DFT results

Q: What does DFT-r2SCAN give for the Ti-W-Sn compound Ti2WSn (P4/mmm, No. 123)?
A: The R(450 nm) is 53 %, the R(550 nm) is 54 %, the R(633 nm) is 57 % and the R(650 nm) is 57 %.

Q: What does DFT-r2SCAN give for Ta3VMn4 (P4/mmm)?
A: The R(450 nm) is 55 %, the R(550 nm) is 55 %, the R(633 nm) is 55 % and the R(650 nm) is 55 %.

Task: estimate the DFT-r2SCAN result for Ta3C2P (P63/mmc, No. 194).
Answer: R(450 nm) 58 %, R(550 nm) 66 %, R(633 nm) 68 % and R(650 nm) 68 %

Task: estimate the DFT-r2SCAN result for the Mg-Zr-Rh compound MgZrRh2 (P4/mmm, No. 123).
Answer: R(450 nm) 41 %, R(550 nm) 48 %, R(633 nm) 55 % and R(650 nm) 56 %

Q: What does DFT-r2SCAN give for Zr3NiIrPtAl3 (P-6, No. 174)?
A: The R(450 nm) is 51 %, the R(550 nm) is 57 %, the R(633 nm) is 54 % and the R(650 nm) is 54 %.

Task: estimate the DFT-r2SCAN result for the Ca-Y-Pd compound CaYPd2 (P4/mmm, No. 123).
Answer: R(450 nm) 40 %, R(550 nm) 59 %, R(633 nm) 69 % and R(650 nm) 70 %

Q: What does DFT-r2SCAN give for SrZn6Si2 (P4/mmm)?
A: The R(450 nm) is 64 %, the R(550 nm) is 61 %, the R(633 nm) is 63 % and the R(650 nm) is 63 %.

Q: What does DFT-r2SCAN give for the Pd-Ag-Au compound PdAg2Au3 (Fddd, No. 70)?
A: The R(450 nm) is 51 %, the R(550 nm) is 60 %, the R(633 nm) is 65 % and the R(650 nm) is 66 %.

Q: What does DFT-r2SCAN give for Fe2NiGaN (P4/mmm)?
A: The R(450 nm) is 45 %, the R(550 nm) is 49 %, the R(633 nm) is 51 % and the R(650 nm) is 51 %.

Task: estimate the DFT-r2SCAN result for calcium lanthanum silicide (CaLa2Si2) (P4/mbm, No. 127).
Answer: R(450 nm) 47 %, R(550 nm) 48 %, R(633 nm) 53 % and R(650 nm) 53 %

Q: What does r2SCAN+rVV10 give for Y5ZrBi6 (C2/m)?
A: The R(450 nm) is 43 %, the R(550 nm) is 43 %, the R(633 nm) is 44 % and the R(650 nm) is 44 %.

Q: What does DFT-r2SCAN give for the Sr-Pt-Zn compound SrPtZn4 (P-6m2, No. 187)?
A: The R(450 nm) is 49 %, the R(550 nm) is 63 %, the R(633 nm) is 68 % and the R(650 nm) is 68 %.